wurtzite gallium nitride, As-on-N substitution next to an Al-on-Ga substitution; r²SCAN; association energy for Al_{Ga}^{×} + As_{N}^{•} ⇌ (Al_{Ga}-As_{N})^{•} (isolated defects minus complex) -0.24 eV; association energy for Al_{Ga}^{×} + As_{N}^{×} ⇌ (Al_{Ga}-As_{N})^{×} (isolated defects minus complex) -0.26 eV
wurtzite aluminum nitride (P63mc), O-on-N substitution next to a Ge-on-Al substitution; PBE0; association energy for Ge_{Al}^{•} + O_{N}^{•} ⇌ (Ge_{Al}-O_{N})^{••} (isolated defects minus complex) -1.12 eV; association energy for Ge_{Al}′ + O_{N}^{•} ⇌ (Ge_{Al}-O_{N})^{×} (isolated defects minus complex) 2.29 eV; association energy for Ge_{Al}′ + O_{N}′ ⇌ (Ge_{Al}-O_{N})′′ (isolated defects minus complex) 1.85 eV
β-silicon nitride, Ti-on-Si substitution next to a P-on-Si substitution; HSE (remark: some electrons of P_Si–Ti_Si(-4) may be the host's own; P_Si–Ti_Si(-4) may not be converged; some electrons of P_Si(-3) may be the host's own); association energy for P_{Si}′′′ + Ti_{Si}′ ⇌ (P_{Si}-Ti_{Si})′′′′ (isolated defects minus complex) -0.92 eV
zircon-type hafnium silicate, Y-on-Hf substitution next to a La-on-Hf substitution; HSE (remark: a lower state of La_Hf–Y_Hf(+1) may be missing); association energy for Fermi level at the valence band maximum (isolated defects minus complex) 0.12 eV
monoclinic HfO2 (P21/c), Ca on Hf's site next to Si on Hf's site; HSE; association energy for Ca_{Hf}′′ + Si_{Hf}^{×} ⇌ (Ca_{Hf}-Si_{Hf})′′ (isolated defects minus complex) 0.71 eV
zincite (zinc oxide), Si-on-Zn substitution next to an Al-on-Zn substitution; r²SCAN; association energy for Al_{Zn}^{•} + Si_{Zn}^{••} ⇌ (Al_{Zn}-Si_{Zn})^{•••} (isolated defects minus complex) -1.13 eV
sapphire (alumina), Zr-on-Al substitution next to a Cl-on-O substitution; HSE; association energy for Cl_{O}^{•} + Zr_{Al}^{•} ⇌ (Cl_{O}-Zr_{Al})^{••} (isolated defects minus complex) -0.38 eV; association energy for Cl_{O}^{•} + Zr_{Al}^{×} ⇌ (Cl_{O}-Zr_{Al})^{•} (isolated defects minus complex) 0.32 eV; association energy for Cl_{O}^{•} + Zr_{Al}′ ⇌ (Cl_{O}-Zr_{Al})^{×} (isolated defects minus complex) 1.07 eV
diamond cubic silicon (Fd-3m), H interstitial next to substitutional P; HSE; association energy for Fermi level at the valence band maximum (isolated defects minus complex) -0.36 eV; association energy for Fermi level in the middle of the gap (isolated defects minus complex) 0.50 eV; association energy for Fermi level at the conduction band minimum (isolated defects minus complex) 0.95 eV; association energy for neutral pair from neutral constituents (isolated defects minus complex) 1.45 eV